Calculated properties

Hf4 Mg3 Zr2 (space group P1̄) | rev-vdW-DF2 (remark: doubtful: the cell isn't fully relaxed) | DOS within ~0.2 eV of E_F 0.578 states/eV per atom
Bi1 F6 Hg1 Li1 (space group P3), +0.5% uniaxial strain along [0001] | HSE06+BSE | binding energy E_b of the lowest-energy direct exciton 1.228 eV | excitation energy of the lowest-lying bright excitonic state 4.453 eV | refractive index at 589 nm including excitonic effects 1.928